| formula | symmetry | system | method | remark | result |
|---|---|---|---|---|---|
| the aqueous cleavage of the Sn-O bond of Sn(CH3)2(OH)-OSn(OH)2CH3 (a cluster model of a tin-oxo resist) by HF with H3O⁺ | - | 3 further explicit waters, etchant at 1 mol/L, its parts already together, a path on which the metal first binds the new group | ωB97M-V/SMD//B3LYP-D4 | this method missed its lab check; the change with temperature is unreliable; a lower path may exist; the metal has fewer neighbors than in many solids, so may react far more easily than its film; the metal may hold too few waters; ωB97M-V's barriers on metals are below measured ones; forms with a further bridge, which can be much lower, were left out | ΔG‡(80 °C, largest rise from reactants or any earlier minimum) 30.1 kJ/mol; log₁₀(k_TST/s⁻¹) per bond (80 °C, [preassociated etchant] = 1 M) 8.4 |
| Rh(Me-amd)(CO)2 adsorbed on Rh(111) precovered with 11.4 Al per nm² | - | 1.57 nm² cell, Me-amd: N,N'-dimethylacetamidinate | rev-vdW-DF2 | this method missed its lab check on clean surfaces; the surface itself rearranges; the layer rearranges into a higher form than its reference, and a lower one may exist; an adsorbed state may be short-lived; it may split as it lands; a ligand is bound by another atom than usual; the layer has a lower arrangement that the search missed; the search may have missed a lower arrangement of the layer; it binds differently on the clean surface | change in adsorption energy relative to the clean surface (positive = weaker binding) -0.11 eV |
| (2×1)-reconstructed Ge(100) surface with one Ge–OH and one Ge–H per dimer, all Ge–OH on the same side of the row | - | Si atom (in Cl2HSi; bonded to H and 2 Cl, and to O of the surface) of reacted SiH2Cl2 (split into Cl2H2OSi (with OH from the slab, with no bond to the surface) and H (on Ge)), at a coverage of 0.78/nm² | r2SCAN ΔSCF on r2SCAN+rVV10 geometries | its lab check passed, but had no case like this; other products may be lower | binding energy Eb of the silicon 2p3/2 level with respect to the vacuum level of the surface without adsorbates (calibrated to one measured line) 107.67 eV |
| gaseous AlBr3(OMe2) | - | name: tribromo(dimethyl ether)aluminium | G0W0@ωB97X-D3(BJ)//ωB97X-D3(BJ) | not checked against measurements | electron binding energy of occupied level 2, numbered downward from the highest with degenerate levels taken together 10.5 eV; electron binding energy of occupied level 3, numbered downward from the highest with degenerate levels taken together 10.8 eV; electron binding energy of occupied level 4, numbered downward from the highest with degenerate levels taken together 11.0 eV; electron binding energy of occupied level 5, numbered downward from the highest with degenerate levels taken together 12.0 eV; electron binding energy of occupied level 6, numbered downward from the highest with degenerate levels taken together 12.1 eV; electron binding energy of occupied level 7, numbered downward from the highest with degenerate levels taken together 13.1 eV |
| α-quartz SiO2(10-10) with 7.6 vicinal silanols per 100 Å² | - | etch step (*O)3Si(OH) + HF(g) + H2O(g) → (*O)2SiF(OH) + *OH + H2O(g) (HF breaking the Si-O back bond, with H2O as the proton's relay), in-plane cell area of 1.31 nm² | r2SCAN+rVV10 | - | length of the newly formed Si–F bond in the product 1.57 Å; length of the newly formed O–H bond in the product 0.97 Å |
| amorphous In-Ga-Zn oxide (In:Ga:Zn = 4:1:1) | - | O atom (of a hydroxyl; neighbours Ga at 2.12 Å (which has 5 O), In at 2.19 Å (6 O), In at 2.29 Å (6 O); H at 0.986 Å; 0.99 Å from the defect) at interstitial H (charge +1; as a hydroxyl; nearest metals Ga at 2.7 Å, Ga at 2.7 Å, In at 2.8 Å, In at 2.8 Å and In at 3.0 Å), 1 eV broadening, energy scale calibrated to ZnO's measured peak | r2SCAN with half a core hole | not checked against measurements; a learned potential made the glass | O K-edge XAS peak cross-section (1st of 3 peaks) 0.72 Mb; O K-edge absorption cross section at the 2nd of 3 peaks 1.22 Mb; absolute height of the 3rd of 3 oxygen K-edge absorption peaks 1.37 Mb |
| an extra Mg atom in amorphous Na2Si2O5 | - | charge 0, mean over cells' lowest sites | DFT-r2SCAN | this method missed its lab check; a learned potential made the glass | shortest interatomic distance from Mg 1.93 Å |
| monoclinic HfO2 | P21/c | N_O–Ca_Hf pair, charge +1, spin 1, on the O site with 3 Hf at a mean 2.08 Å, about C1 symmetry, nucleus: O with 1 N at 1.26 Å, 2 Hf at 2.30 to 2.36 Å and 1 Ca at 2.43 Å, 1.26 Å from the atom with the most spin | r2SCAN on HSE06 geometries | in a test radical the isotropic part was over 25% off the all-electron value | ¹⁷O isotropic hyperfine coupling constant -31.5 MHz; anisotropic ¹⁷O hyperfine coupling constant b (A∥ = a + 2b) 20.3 MHz |
| 2H-WSe2 | P63/mmc | O on Se's site next to Ta on W's site, 2H polytype, at the measured lattice, charge -1, Cs symmetry, local vibrational mode: the 3rd highest of 4 | DFT-PBEsol | - | vibrational frequency in the harmonic approximation 478 1/cm |
| baddeleyite (ZrO2) | - | Mg_Zr–Cl_O pair, charge 0, spin 1/2, on the O site with 3 Zr at a mean 2.09 Å, about C1 symmetry, nucleus: Zr with 7 O at 2.09 to 2.21 Å and 1 Cl at 3.26 Å, 2.14 Å from the atom with the most spin | DFT-HSE06 | this charge is never the stable one; the isotropic part lacks core polarization | ⁹¹Zr dipolar hyperfine term T (A∥ = a_iso + 2T) -0.55 MHz |
| gaseous SnF4(AsH3) | - | name: (arsine)tetrafluorotin | binary-encounter-Bethe (BEB) theory on G0W0 levels//ωB97X-D3(BJ) | not checked against measurements | E(σ_max) for electron-impact ionization 94 eV |
| solid Cu4(C6H6F9O3P)4(O2CCF3)4 (C6H6F9O3P has SMILES FC(F)(F)COP(OCC(F)(F)F)OCC(F)(F)F) | - | molecular solid with C2/c symmetry, 2-formula-unit primitive cell, idealized ordered version of a disordered crystal | rev-vdW-DF2 | - | mean bond length ⟨d(Cu–O)⟩ 2.075 Å; mean bond length ⟨d(Cu–P)⟩ 2.108 Å; minimum intermolecular F–H distance 2.46 Å; minimum intermolecular O–H distance 2.58 Å; shortest intermolecular d(F···F) 2.87 Å |
| bare GaN(10-10) | - | ordered monolayer of the sulfonic acid C18H38O3S (R-SO3H → RSO3* + H*, R = octadecyl, H* on a surface anion), 4.06 molecules per nm², 2 per cell | r2SCAN+rVV10 on rev-vdW-DF2 geometries | not checked against measurements | energy change per molecule on reaction of the gas with the uncoated surface (negative if energy is released) -5.25 eV |
| dimerized Si0.5Ge0.5(100)-(2×1) with all dimer atoms singly capped by hydrogen | - | etch step (*Ge)(*Si)SiH2 → the surface without it + SiH2(g) (SiH2 leaving; once the site has reacted with 1 H2), at the Si that starts bonded to H at 1.49, H at 1.49, Si at 2.35 and Ge at 2.39 Å, whose 2.39 Å bond breaks, whose 2.35 Å bond breaks, 1.22 nm² cell | r2SCAN+rVV10 | this method missed its lab check on desorption; one random arrangement of the alloy | reaction energy to separated products 4.79 eV |
| bare Ta(110) slab | - | surface Ta atom (bonded to 10 Ta, and to As of the adsorbate; level with the adsorbate-free surface's top heavy atom) beside reacted AsH3 (split into As (on Ta) and 3 × H (on Ta)), at a coverage of 0.81/nm² | RPBE ΔSCF on r2SCAN+rVV10 geometries | its lab check passed, but had no case like this; other products may be lower | Ta 4f7/2 binding energy (referenced to the Fermi level, calibrated to one measured line) 21.79 eV; binding energy offset of the tantalum 4f7/2 photoemission peak from the substrate's own peak 0.22 eV |
| ordered Hf0.5Zr0.5O2 | Pc | La_Zr–C_O pair, polar orthorhombic phase, Hf and Zr in alternate (001) planes, charge 0, spin 1/2, on the O site with 1 Hf and 2 Zr at a mean 2.11 Å, about C1 symmetry, nucleus: O with 2 Hf at 2.05 to 2.15 Å and 1 Zr at 2.14 Å, 2.86 Å from the atom with the most spin | DFT-HSE06 | - | p-orbital spin population in the atom's PAW sphere 0.014 electrons |
| amorphous Si2N2O with surface concentrations [NH2] = 1.7 nm⁻², [OH] = 3.4 nm⁻² and [NH] = 3.4 nm⁻² | - | etch step (*NH)(*O)Si(OH)2 + H2O(g) → (*NH)Si(OH)3 + *OH (H2O breaking the Si-O back bond, with a neighbouring group of the surface as the proton's relay; once the site has reacted with 1 H2O), Si site with initial Si-O bond lengths of 1.62, 1.63 and 1.66 Å and Si-N of 1.71 Å, cleavage of the 1.66 Å bond, 1.18 nm² surface cell | RPBE//r2SCAN+rVV10 | r2SCAN+rVV10 missed its lab check on barriers; its edge-sharing tetrahedra may be unusually reactive; one patch of a glass that a learned potential made; one site of one small amorphous model; the surface is metastable, as it has a lower form | activation energy from the adsorbed state 2.22 eV; saddle-point energy relative to the separated-reactant asymptote 1.79 eV; back-reaction barrier 1.17 eV |
| amorphous indium-zinc oxide (2:1 In:Zn) | - | In atom (neighbours O at 2.06, 2.12, 2.20 and 2.21 Å; H at 1.79 Å; nearest metal Zn at 3.25 Å; 1.79 Å from the defect) at an O vacancy holding one H (charge +1; as H on metal; the missing O was bonded to 4 In; nearest metals In at 2.1 Å, In at 2.2 Å, In at 2.4 Å, In at 2.8 Å and Zn at 3.7 Å) | HSE06 ΔSCF on r2SCAN geometries | not checked against measurements; a learned potential made the glass; the structure isn't a minimum in HSE06; without the cell's charged background, about 0.2 eV higher per unit of positive charge | indium 3d core-level binding energy minus its mean value in the film without defects 0.20 eV |
| amorphous In-Ga oxide (In:Ga = 2:1) | - | O atom (bonded to 3 In; 3.44 Å from the defect) at interstitial H (charge -1; as H on metal; nearest metals In at 1.8 Å, In at 2.3 Å, Ga at 2.5 Å, In at 3.2 Å and Ga at 3.5 Å) | DFT-r2SCAN | such values missed their lab check; a learned potential made the glass; usually not the lowest form at this charge | oxygen-17 quadrupolar coupling C_Q 2.28 MHz; EFG tensor asymmetry 0.53 |
| the reaction Al(CH3)2Cl* → Al(CH3)Cl* + CH3* on Al-terminated RuAl(100) precovered with 2.5 Me-amd per nm² | - | 1.61 nm² cell, Me-amd: N,N'-dimethylacetamidinate | harmonic transition-state theory on optB88-vdW//rev-vdW-DF2 | the same calculation in rev-vdW-DF2 missed its lab check on clean surfaces' barriers; the layer rearranges into a higher form than its reference, and a lower one may exist; may be too fast, as any rise to the separated fragments isn't counted | log10 of the forward rate constant in s⁻¹ at 200 °C 4.3; log10 of the forward rate constant in s⁻¹ at 300 °C 5.9; log10 of the forward rate constant in s⁻¹ at 400 °C 6.9 |
| lanthanum and hydrogen co-doped monoclinic Hf0.5Zr0.5O2 (P21/c) with cation-site and anion-site dopant fractions of 3.12% and 1.56% respectively | - | cell and ions relaxed to zero stress, single Zr16Hf15LaO63H SQS cell | DFT-PBEsol | - | mean static relative permittivity at constant strain 19.8; lowest principal static dielectric constant at constant strain 16.3; intermediate principal value of the clamped static dielectric tensor 20.6; highest principal component of the static clamped-strain permittivity 22.4 |
| adsorbed SiH3CH3 on tetragonal MoSi2(112) (Si termination, Si precoverage 16.9 nm⁻²) | - | A = 1.24 nm² | optB88-vdW//rev-vdW-DF2 | the same calculation in rev-vdW-DF2 missed its lab check on clean surfaces; the surface itself rearranges; the layer rearranges into a lower form than its reference; the layer has a lower arrangement that the search missed | Ead (negative = bound) -0.44 eV; change in adsorption energy relative to the clean surface (positive = weaker binding) -0.06 eV |
| hydroxyl-terminated α-Al2O3(0001) at a bridging OH coverage of 15.3 nm⁻² | - | Cl atom (in Cl2Si; bonded to Si; accepting an H bond from O; Cl-Si 2.23 Å) of the adsorbed product of the step O-H* + O-SiCl3* → (O)2SiCl2* + HCl (earlier: SiCl4 binds at O-H and loses Cl as HCl), at a coverage of 0.73/nm² | r2SCAN on r2SCAN+rVV10 geometries | the product may have lower forms | Bader charge on Cl in the ground state -0.76 e; Cl Bader charge (core-hole state, incl. hole charge) 0.01 e; number of electrons gained by the adsorbate on core-hole formation from Bader analysis, which overestimates the charge transfer 0.19 |
| zinc-blende CdTe | - | Mo_Cd, total spin moment of 3 μB in the +1 charge state and 4 μB in the 0 charge state | HISS | such values missed their lab check | Franck–Condon relaxation energy in charge state +1 after a vertical transition from charge state 0 0.34 eV; Huang–Rhys factor in charge state +1, starting from the geometry of charge state 0 37; 1D effective phonon energy ħΩ, charge +1, +1/0 CCD 9 meV; Franck–Condon relaxation energy in charge state 0 after a vertical transition from charge state +1 0.33 eV; Huang–Rhys factor in charge state 0, starting from the geometry of charge state +1 35; 1D effective phonon energy ħΩ, charge 0, +1/0 CCD 9 meV |